Computed values

Compound  Symmetry  Theory  Average Bader volume of Ir [Å³]  Average Bader volume of Nb [Å³]  Average Bader volume of S [Å³]
IrNb3S8  C2/c  r2SCAN+rVV10  15.2  11.9  22.6